## TiSi₂ (Fddd), C54 cell with b < a < c, [010] tension with full relaxation of lateral and shear stresses
DFT (PBEsol) results
remark: the same calculation in r2SCAN missed its lab check
ideal tensile strength (first maximum of the true stress): 29.0 GPa

## amorphous hydrogenated silicon with 10 at.% hydrogen content (simulated as H₁₂Si₁₀₈), reaction Si-H + H2O → Si-OH + H2 of one molecule with one Si-H bond, averaged over 3 representative bonds
r2SCAN on r2SCAN+rVV10 geometries results
remark: barely checked against measurements; a learned potential made the glass; probably about 0.2 eV too low, to judge by coupled cluster on molecules
activation energy relative to the molecule's lowest-energy state next to the bond: 1.17 eV

## alpha-Al₂O₃ (R-3c), interstitial Ga diffusion, path: the lowest for long-range travel, charge +3
DFT (r2SCAN) results
remark: a rival form or path lies close; not checked against measurements
ΔVm (> 0 if the migration barrier rises under compression): 6.7 Å^3
strain derivative of the migration barrier for biaxial strain in the (001) plane (tensile positive): 54 meV/%
smallest signed change in migration barrier per unit tensile strain over all orientations, uniaxial stress along [100]: -15 meV/%
maximum strain derivative of the migration barrier over orientations, uniaxial stress along [100] (tensile strain positive): 61 meV/%

## amorphous In-Ga-Zn oxide (In:Ga:Zn = 1:3:2), H atom (of a hydroxyl; nearest O at 0.969 and 2.21 Å; its O has Ga at 1.87 Å (which has 5 O)) at interstitial H (charge -1; as a hydroxyl; nearest metals Ga at 2.4 Å, Zn at 2.6 Å, In at 3.0 Å, Ga at 3.1 Å and Zn at 3.3 Å)
DFT (r2SCAN) results
remark: such values missed their lab check, which had only other elements; a learned potential made the glass; metals trap two of the electrons, and in HSE06 such forms are almost never as stable as charge +1; includes a lasting rearrangement of the glass
NQCC C_Q for ²H: 0.289 MHz
EFG asymmetry parameter η: 0.09